Calculated properties

DFT-r2SCAN run on a-InGaZnO4 (cooling rate 3 K/ps), O atom (bonded to 2 In, 1 Ga and 1 Zn; 3.98 Å from the defect) at interstitial H (charge +1; as a hydroxyl; nearest metals Zn at 2.4 Å, Zn at 2.5 Å, In at 2.7 Å, Ga at 2.7 Å and Zn at 2.8 Å) (remark: not checked against measurements; a learned potential made the glass; includes a lasting rearrangement of the glass; without the cell's charged background, about 0.2 eV higher per unit of positive charge; with the core hole its sign may differ) finished: initial-state O 1s binding-energy shift (relative to its element's mean in the defect-free film) = 0.63 eV, initial-state O 1s binding-energy shift (relative to the same atom without the defect) = 0.41 eV
DFT-r2SCAN run on amorphous 4:1:1 indium-gallium-zinc oxide, O atom (bonded to 3 In and 1 Ga; 3.04 Å from the defect) at interstitial H (charge -1; as a hydroxyl; nearest metals Zn at 2.5 Å, In at 2.8 Å, In at 2.8 Å, Ga at 3.0 Å and Ga at 3.1 Å) (remark: not checked against measurements; a learned potential made the glass; it may ionize in a larger cell; metals trap two of the electrons, and in HSE06 such forms are almost never as stable as charge +1; without the cell's charged background, about 0.2 eV higher per unit of positive charge; with the core hole its sign may differ) finished: initial-state O 1s binding-energy shift (relative to its element's mean in the defect-free film) = 0.24 eV, initial-state O 1s binding-energy shift (relative to the same atom without the defect) = 0.03 eV
DFT-r2SCAN run on amorphous 2:1:1 indium-gallium-zinc oxide, O atom (bonded to 2 In and 1 Ga; to 2 In and 2 Ga without the defect; 3.48 Å from the defect) at interstitial H (charge +1; as a hydroxyl; nearest metals In at 2.7 Å, In at 2.7 Å, In at 2.8 Å, In at 3.2 Å and Ga at 3.4 Å) (remark: not checked against measurements; a learned potential made the glass; without the cell's charged background, about 0.2 eV higher per unit of positive charge; with the core hole its sign may differ) finished: initial-state O 1s binding-energy shift (relative to its element's mean in the defect-free film) = 0.10 eV, initial-state O 1s binding-energy shift (relative to the same atom without the defect) = 0.20 eV
DFT-r2SCAN run on amorphous 10:1:1 indium-gallium-zinc oxide, O atom (bonded to 3 In; 3.34 Å from the defect) at interstitial H (charge -1; as a hydroxyl; nearest metals In at 2.6 Å, Zn at 2.6 Å, In at 2.7 Å, In at 2.8 Å and Zn at 2.9 Å) (remark: not checked against measurements; a learned potential made the glass; it may ionize in a larger cell; metals trap two of the electrons, and in HSE06 such forms are almost never as stable as charge +1; without the cell's charged background, about 0.2 eV higher per unit of positive charge; with the core hole its sign may differ) finished: initial-state O 1s binding-energy shift (relative to its element's mean in the defect-free film) = 0.16 eV, initial-state O 1s binding-energy shift (relative to the same atom without the defect) = 0.13 eV
DFT-r2SCAN run on amorphous In-Ga-Zn oxide (In:Ga:Zn = 4:2:3), O atom (bonded to 3 In; 3.33 Å from the defect) at interstitial H (charge +1; as a hydroxyl; nearest metals Zn at 2.4 Å, Zn at 2.5 Å, Zn at 2.6 Å, In at 2.8 Å and In at 3.6 Å) (remark: not checked against measurements; a learned potential made the glass; includes a lasting rearrangement of the glass; without the cell's charged background, about 0.2 eV higher per unit of positive charge; with the core hole its sign may differ) finished: initial-state O 1s binding-energy shift (relative to its element's mean in the defect-free film) = -0.30 eV, initial-state O 1s binding-energy shift (relative to the same atom without the defect) = -0.16 eV